First-principles data

Sr2PN (space group Cm) / DFT-r2SCAN (remark: doubtful: the cell and its end members may not have kept one structure) / mixing enthalpy with respect to C2/m SrN and C2/m SrP 105.8 meV per atom